Y3Sc2AlN6 [P3m1], P3m1 order with 7% unlike pairs by LDA (remark: doubtful: it includes the strain energy of another functional's geometry) → energy relative to the P3m1 order with 29% unlike pairs 13.81 meV/atom